[r2SCAN+D3(BJ)] β-PbO in Pbcm, #57, +1.6% [001] uniaxial strain: effective mass of electrons = 0.34 m_e
[r2SCAN+D3(BJ)] NbS2H in R3m, #160: effective mass of electrons = 0.72 m_e
[r2SCAN+D4] Cd3Be5S4Se4 in P3m1, #156: effective mass of electrons = 0.30 m_e
[rSCAN] Cs2YScO4 in P-3m1, #164: effective mass of electrons = 0.47 m_e
[GGA-PBEsol] CuBS2 in P2_1, #4, +1.5% [001] uniaxial strain: effective mass of electrons = 0.78 m_e
[r²SCAN] K2TeBr6 in I4/m, #87: effective mass of electrons = 0.64 m_e
[r2SCAN+D3(BJ)] CF4 phase II: effective mass of electrons = 0.67 m_e
[rVV10] C18H12 in C2/c, #15, P = 1.5 GPa: effective mass of electrons = 1.09 m_e
[LDA] delafossite AgGaO2 in R-3m, #166, -0.8% [0001] uniaxial strain: effective mass of electrons = 0.37 m_e
[HSE06+D3] C4H6N4O3S2 in P-1, #2, P = 2 GPa: effective mass of electrons = 2.37 m_e
[HSEsol] MgCd2ZnS4 in P-42m, #111: effective mass of electrons = 0.20 m_e
[r²SCAN] BaSr2CaS4 in Cmmm, #65, -2% (001) biaxial strain (remark: doubtful): effective mass of electrons = 0.43 m_e
[GGA-PBEsol] ZnGe2O5 in C2/c: effective mass of electrons = 0.25 m_e
[PBEsol+D3(BJ)] C6H12N2Te4 in P-1, #2: effective mass of electrons = 1.17 m_e
[GGA-PBEsol] SrZrO3 in Pnma, +2% biaxial strain in the (100) plane: effective mass of electrons = 0.65 m_e
[TASK] AuAlGeSe4 in I-4: effective mass of electrons = 0.21 m_e